Within DFT (PBEsol), TiTa$_{2}$C$_{3}$ [No. 139] is found to have a formation energy of -0.8 eV per atom.

AlGa$_{5}$As$_{5}$Sb [No. 156] was studied in PET-OMat-S (machine-learned potential), where its formation energy equals -0.3 eV per atom.

Cu$_{3}$Sc [No. 139] was studied in DFT (PBE), where its formation energy equals -0.2 eV per atom.

Within AM05, Al$_{4}$Ni$_{3}$ [No. 12] (remark: doubtful: it includes the strain energy of another functional's geometry) is found to have a formation energy of -0.3 eV per atom.

TiZrN$_{2}$ [No. 166] was studied in PET-OMat-S (machine-learned potential), where its formation energy equals -1.8 eV per atom.

Within optB88-vdW, SnGeSi10 [Pm] (remark: doubtful: it includes the strain energy of another functional's geometry) is found to have a formation energy of 0.1 eV per atom.

La$_{4}$Li$_{4}$Si$_{5}$Ge [No. 8] was studied in PET-MAD-S 1.6 (machine-learned potential), where its formation energy equals -0.7 eV per atom.

Mn2CoNiP2 [P21/m] was studied in PET-OMat-S (machine-learned potential), where its formation energy equals -0.6 eV per atom.

Within MACE-MPA-0 (machine-learned potential), Si2CGe [R3m] is found to have a formation energy of 0.3 eV per atom.

Within PBEsol+D3, Sb$_{2}$STe$_{2}$ [No. 12] (remark: doubtful: it includes the strain energy of another functional's geometry) is found to have a formation energy of -0.1 eV per atom.

Al$_{6}$P$_{2}$As$_{3}$Sb [No. 8] was studied in r2SCAN meta-GGA, where its formation energy equals -0.6 eV per atom.

A sheet of WMoSSe3 [Pmn21] (1 layer) was studied in r²SCAN+D3(BJ), where its formation energy equals -0.7 eV per atom.

Within PET-MAD-S 1.6 (machine-learned potential), In3GaAsN3 [Pm] is found to have a formation energy of -0.1 eV per atom.

Within DFT (PBEsol), Ca$_{3}$SrSi$_{8}$ [No. 21] is found to have a formation energy of -0.4 eV per atom.

Within DFT (PBEsol), NbAg$_{3}$S$_{4}$ [No. 215] is found to have a formation energy of -0.5 eV per atom.

Within r²SCAN+D4+SOC, HgKAs [No. 194] (remark: doubtful: it includes the strain energy of another functional's geometry) is found to have a formation energy of -0.5 eV per atom.